DFT-r2SCAN predicts that the Mössbauer signal from 121Sb nuclei in MnCoRhSb in F-43m, No. 216 has a Sb isomer shift δ (vs. InSb) of 3.52 mm/s and a quadrupole coupling eQV_zz at the Sb site of 0.00 mm/s. DFT-r2SCAN predicts that Ca2Ga3Si in Cm, No. 8 has a real dielectric function ε_1(633 nm) of 3.0 and an imaginary part of the dielectric function at 633 nm of 19. r2SCAN+rVV10 predicts that Sr4Au2Bi5 in P2/m, No. 10 has a Sr 4d contribution to N(E_F) in states per eV per Sr atom of 0.28, an Au 5d contribution to N(E_F) in states per eV per Au atom of 0.049, a Bi 6s contribution to N(E_F) in states per eV per Bi atom of 0.022 and a Bi 6p contribution to N(E_F) in states per eV per Bi atom of 0.49. DFT-r2SCAN gives NiPt3Sn in Pnma, No. 62 a Ni 3d contribution to N(E_F) in states per eV per Ni atom of 1.22, a Pt 5d contribution to N(E_F) in states per eV per Pt atom of 0.43, a Sn 5s contribution to N(E_F) in states per eV per Sn atom of 0.059 and a Sn 5p contribution to N(E_F) in states per eV per Sn atom of 0.21. r2SCAN+rVV10 gives C14H9Cu2N5S2 in P21, No. 4 a distance to the convex hull of 214 meV atom⁻¹, a cohesive energy (E_coh) of 5.20 eV/atom and a volumetric mass density of 2.11 g cm⁻³. DFT-r2SCAN gives PbSi7P10 in P1 an average QTAIM charge of Pb of 0.81 e, an average QTAIM charge of Si of 2.04 e and an average QTAIM charge of P of -1.51 e. r2SCAN+rVV10 shifted to the HSE06 gap gives C12H12AgN3O3S in P-1 a RI (long-wavelength limit) of 1.79, a high-frequency relative permittivity of 3.21, an optical constant n at 589 nm of 1.83, a long-wavelength birefringence of 0.141, a birefringence Δn at 589 nm of 0.156 and an Abbe number V_d of 27. r2SCAN+rVV10 shifted to the HSE06 gap gives LuNb6Cl18 in R-3, No. 148 a real part of the refractive index at 589 nm with the electric field perpendicular to c of 2.60 and a n_c(589 nm) of 2.61. r2SCAN+rVV10 predicts that Sr4SiP4 in P42/nmc, No. 137 has an electron band mass of 0.68 m0. r2SCAN+rVV10 predicts that K2ZrS4 in Pbca, No. 61 has an average QTAIM charge of K of 0.83 e, an average QTAIM charge of Zr of 2.16 e and an average QTAIM charge of S of -0.95 e. DFT-r2SCAN predicts that BaPtIn in P213 has a Ba 5d contribution to N(E_F) in states per eV per Ba atom of 0.45, a Pt 5d contribution to N(E_F) in states per eV per Pt atom of 0.20, an In 5s contribution to N(E_F) in states per eV per In atom of 0.050 and an In 5p contribution to N(E_F) in states per eV per In atom of 0.68. r2SCAN+rVV10 gives C6H3ClN2O5 in P21, No. 4 a nearest-neighbour bond length d(H–O) of 1.00 Å, a nearest-neighbour bond length d(C–H) of 1.08 Å, a nearest-neighbour bond length d(O–N) of 1.22 Å, a nearest-neighbour bond length d(C–O) of 1.31 Å, a first-neighbor distance r(C–C) of 1.38 Å and a nearest-neighbour bond length d(C–Cl) of 1.72 Å. DFT-r2SCAN gives Ba2ZnIn2 in C2/m, No. 12 a plasma frequency ω_p of 2.22 eV, a root-mean-square Fermi velocity of 3.15 ×10⁵ m/s, a λ × ρ_0 of 33.7 ×10⁻¹⁶ Ω m², a minimum plasma frequency of 1.94 eV, a ħω_p (max) of 2.57 eV and a ρλ product along the best axis of 25.3 ×10⁻¹⁶ Ω m². DFT-r2SCAN predicts that Zr12PdZn3 in P4/mmm has an energy width ΔE of the hyperbolic window of 0.00 eV and an average interband ε₂ between 800 and 2500 nm of 54. r2SCAN+U shifted to the HSE06 gap predicts that Sr3PaV2O9 in P1, No. 1 has a RI (long-wavelength limit) of 2.33, a high-frequency relative permittivity of 5.41, an optical constant n at 589 nm of 2.09, a long-wavelength birefringence of 0.135, a birefringence Δn at 589 nm of 0.672 and an E_onset (direct absorption, α = 1/μm) of 1.90 eV. DFT-r2SCAN predicts that Y2Ni4InGe3 in P-4m2, No. 115 has a calculated electronic band gap of 0.00 eV.